- single Na atom on free-standing ML 1H-NbS2 with one empty S column: RPBE on rev-vdW-DF2 geometries (remark: the same calculation in r2SCAN+rVV10 missed its lab check) ETS − E_free atom for penetration through the sheet 0.36 eV, saddle-point energy for permeation through the sheet, relative to an adatom on the pristine sheet 3.22 eV
- one Cs atom on free-standing monolayer 1H-TaS2 with one S vacancy in the upper face: RPBE on rev-vdW-DF2 geometries (remark: the same calculation in r2SCAN+rVV10 missed its lab check) ETS − E_free atom for penetration through the sheet 5.82 eV, saddle-point energy for permeation through the sheet, relative to an adatom on the pristine sheet 8.95 eV
- lone W atom on free-standing graphene with a N–O alternately co-doped double vacancy (4 rim atoms substituted): RPBE on r2SCAN+rVV10 geometries (remark: the same calculation in r2SCAN+rVV10 missed its lab check) ETS − E_free atom for penetration through the sheet -2.00 eV, saddle-point energy for permeation through the sheet, relative to an adatom on the pristine sheet -1.95 eV
- one Se atom on free-standing monolayer h-BN with a divacancy: rev-vdW-DF2 on r2SCAN+rVV10 geometries (remark: r2SCAN+rVV10 missed the one such barrier measured; bonds of the sheet break open; partly strain, at r2SCAN+rVV10's lattice constant) TS energy for crossing the sheet (free-atom reference) -5.23 eV, energy relative to an adatom on the pristine sheet (at the transition state for passing through) -4.56 eV
- single Ru atom on free-standing ML 1H-WS2 with one empty S column: RPBE on r2SCAN+rVV10 geometries (remark: the same calculation in r2SCAN+rVV10 missed its lab check; the saddle is unconfirmed) ETS − E_free atom for penetration through the sheet -0.07 eV, saddle-point energy for permeation through the sheet, relative to an adatom on the pristine sheet 1.86 eV
- single Ta adatom on a free-standing pristine GaSe monolayer: RPBE on r2SCAN+rVV10 geometries (remark: the same calculation in r2SCAN+rVV10 missed its lab check; the highest hop lies on one face, not in the crossing) ETS − E_free atom for penetration through the sheet -0.82 eV
- lone Ta atom on a substrate-free pristine hexagonal bilayer SiO2 membrane: HSE06+rVV10 on r2SCAN+rVV10 geometries (remark: the same calculation in r2SCAN+rVV10 missed its lab check; a lower path may be missing) ETS − E_free atom for penetration through the sheet 0.61 eV
- one Sb atom on free-standing monolayer 1H-MoS2 with Re in place of one Mo: HSE06+rVV10 on r2SCAN+rVV10 geometries (remark: the same calculation in r2SCAN+rVV10 missed its lab check; may not be converged) ETS − E_free atom for penetration through the sheet 4.19 eV, saddle-point energy for permeation through the sheet, relative to an adatom on the pristine sheet 4.49 eV
- one Ru atom on a free-standing octahedral (1T) PtS2 monolayer missing one S atom from the upper face and a nearest S atom from the lower face: rev-vdW-DF2 on r2SCAN+rVV10 geometries (remark: the same calculation in r2SCAN+rVV10 missed its lab check; the empty opening is metastable) ETS − E_free atom for penetration through the sheet -4.02 eV, saddle-point energy for permeation through the sheet, relative to an adatom on the pristine sheet -0.36 eV
- single Y adatom on a free-standing pristine InSe monolayer: HSE06+rVV10 on r2SCAN+rVV10 geometries (remark: the same calculation in r2SCAN+rVV10 missed its lab check; may not be converged) ETS − E_free atom for penetration through the sheet -2.17 eV
- one Ti atom on a free-standing octahedral (1T) PtSe2 monolayer missing one Se atom from the upper face and a nearest Se atom from the lower face: RPBE on r2SCAN+rVV10 geometries (remark: the same calculation in r2SCAN+rVV10 missed its lab check; may not be converged) ETS − E_free atom for penetration through the sheet -5.42 eV
- single Hf adatom on a free-standing pristine 1H-WSe2 monolayer: RPBE on r2SCAN+rVV10 geometries (remark: the same calculation in r2SCAN+rVV10 missed its lab check; the highest hop lies on one face, not in the crossing) ETS − E_free atom for penetration through the sheet -0.58 eV
- single Nb adatom on a free-standing pristine 1H-MoSe2 monolayer: rev-vdW-DF2 on r2SCAN+rVV10 geometries (remark: the same calculation in r2SCAN+rVV10 missed its lab check) ETS − E_free atom for penetration through the sheet -2.10 eV
- Fe adatom on freestanding 1H-MoS2 (monolayer) with one Mo atom substituted by Nb: HSE06+rVV10 on r2SCAN+rVV10 geometries (remark: the same calculation in r2SCAN+rVV10 missed its lab check; the path crosses beside the opening) ETS − E_free atom for penetration through the sheet 0.02 eV, saddle-point energy for permeation through the sheet, relative to an adatom on the pristine sheet 1.06 eV
- one W atom on a free-standing 1H-WSe2 sheet with an O impurity on one Se site of the upper surface: rev-vdW-DF2 on r2SCAN+rVV10 geometries (remark: the same calculation in r2SCAN+rVV10 missed its lab check; the top is a crossing of two electronic states) ETS − E_free atom for penetration through the sheet -1.22 eV, saddle-point energy for permeation through the sheet, relative to an adatom on the pristine sheet 0.10 eV
- one Br atom on free-standing monolayer 1H-WS2 with one S vacancy in the upper face: RPBE-D3(0) on r2SCAN+rVV10 geometries (remark: r2SCAN+rVV10 missed the one such barrier measured; bonds of the sheet break open; partly strain, at r2SCAN+rVV10's lattice constant) TS energy for crossing the sheet (free-atom reference) 6.53 eV, energy relative to ½ Br2 (at the transition state for passing through) 7.64 eV
- Li adatom on free-standing graphene with a H-passivated six-atom pore (one ring missing), one H on each of the 6 rim atoms: RPBE on r2SCAN+rVV10 geometries (remark: the same calculation in r2SCAN+rVV10 missed its lab check) ETS − E_free atom for penetration through the sheet 0.12 eV, saddle-point energy for permeation through the sheet, relative to an adatom on the pristine sheet 1.15 eV
- Zn adatom on free-standing tetravacancy graphene (missing one C and its 3 nearest neighbours): RPBE on r2SCAN+rVV10 geometries (remark: the same calculation in r2SCAN+rVV10 missed its lab check; a lower path may be missing) ETS − E_free atom for penetration through the sheet 1.83 eV, saddle-point energy for permeation through the sheet, relative to an adatom on the pristine sheet 1.73 eV
- lone Y atom on a substrate-free pristine hexagonal bilayer SiO2 membrane: r2SCAN+rVV10 (remark: this method missed its lab check; the path didn't fully converge) ETS − E_free atom for penetration through the sheet 0.71 eV, ΔETS for passing through the sheet (ref. bulk Y) 5.05 eV
- one aluminum atom on free-standing monolayer 1H-MoS2 with a vacancy of one molybdenum and three of its sulfur neighbours (cut from the upper face): rev-vdW-DF2 on r2SCAN+rVV10 geometries (remark: the same calculation in r2SCAN+rVV10 missed its lab check; the top is a crossing of two electronic states) ETS − E_free atom for penetration through the sheet -3.83 eV, saddle-point energy for permeation through the sheet, relative to an adatom on the pristine sheet -2.34 eV
- single W adatom on a free-standing pristine 1H-WS2 monolayer: rev-vdW-DF2 on r2SCAN+rVV10 geometries (remark: the same calculation in r2SCAN+rVV10 missed its lab check) ETS − E_free atom for penetration through the sheet 0.14 eV
- single Sn atom on freestanding pristine monolayer 1T-SnS2: rev-vdW-DF2 on r2SCAN+rVV10 geometries (remark: the same calculation in r2SCAN+rVV10 missed its lab check; may not be converged; the highest hop lies on one face, not in the crossing) ETS − E_free atom for penetration through the sheet -0.97 eV
- single Pt atom on freestanding pristine monolayer 1T-HfS2: r2SCAN+rVV10 (remark: this method missed its lab check; may not be converged) ETS − E_free atom for penetration through the sheet -2.26 eV, ΔETS for passing through the sheet (ref. bulk Pt) 3.85 eV
- one Sb atom on free-standing monolayer h-BN with a six-atom hole (one ring) whose 6 rim atoms each carry one H: HSE06+rVV10 on r2SCAN+rVV10 geometries (remark: the same calculation in r2SCAN+rVV10 missed its lab check) ETS − E_free atom for penetration through the sheet 1.65 eV, saddle-point energy for permeation through the sheet, relative to an adatom on the pristine sheet 1.83 eV
- one Ti atom on a substrate-free GaSe single layer with an isolated Se vacancy in the uppermost Se plane: rev-vdW-DF2 on r2SCAN+rVV10 geometries (remark: the same calculation in r2SCAN+rVV10 missed its lab check; may not be converged) ETS − E_free atom for penetration through the sheet -3.14 eV, saddle-point energy for permeation through the sheet, relative to an adatom on the pristine sheet -1.65 eV
- one Ga atom on a free-standing octahedral (1T) HfS2 monolayer missing one S atom from the upper face and a nearest S atom from the lower face: rev-vdW-DF2 on r2SCAN+rVV10 geometries (remark: the same calculation in r2SCAN+rVV10 missed its lab check; may not be converged) ETS − E_free atom for penetration through the sheet -1.70 eV, saddle-point energy for permeation through the sheet, relative to an adatom on the pristine sheet 0.60 eV
- Fe adatom on free-standing graphene with a F-passivated six-atom pore (one ring missing), one F on each of the 6 rim atoms: RPBE on r2SCAN+rVV10 geometries (remark: the same calculation in r2SCAN+rVV10 missed its lab check) ETS − E_free atom for penetration through the sheet 0.41 eV, saddle-point energy for permeation through the sheet, relative to an adatom on the pristine sheet 0.39 eV
- one Cl atom on free-standing monolayer h-BN with a divacancy: rev-vdW-DF2 on r2SCAN+rVV10 geometries (remark: r2SCAN+rVV10 missed the one such barrier measured; bonds of the sheet break open; partly strain, at r2SCAN+rVV10's lattice constant) TS energy for crossing the sheet (free-atom reference) -3.26 eV, energy relative to ½ Cl2 (at the transition state for passing through) -1.84 eV, energy relative to an adatom on the pristine sheet (at the transition state for passing through) -2.52 eV
- one Re atom on free-standing monolayer 1H-TaS2 with one Ta vacancy: rev-vdW-DF2 (remark: the same calculation in r2SCAN+rVV10 missed its lab check; the top is a crossing of two electronic states; a second code binds it more weakly) ETS − E_free atom for penetration through the sheet -6.71 eV
- single Pd atom on freestanding pristine monolayer 1T-PtSe2: r2SCAN+rVV10 (remark: this method missed its lab check; may not be converged) ETS − E_free atom for penetration through the sheet -0.36 eV, ΔETS for passing through the sheet (ref. bulk Pd) 4.08 eV
- Pt adatom on freestanding 1H-MoS2 (monolayer) with one Mo atom substituted by Re: r2SCAN+rVV10 (remark: this method missed its lab check; the top is a crossing of two electronic states) ETS − E_free atom for penetration through the sheet 0.48 eV, ΔETS for passing through the sheet (ref. bulk Pt) 6.59 eV, saddle-point energy for permeation through the sheet, relative to an adatom on the pristine sheet 3.59 eV
- single In atom on freestanding pristine monolayer 1T-ZrS2: RPBE on r2SCAN+rVV10 geometries (remark: the same calculation in r2SCAN+rVV10 missed its lab check; may not be converged) ETS − E_free atom for penetration through the sheet 2.78 eV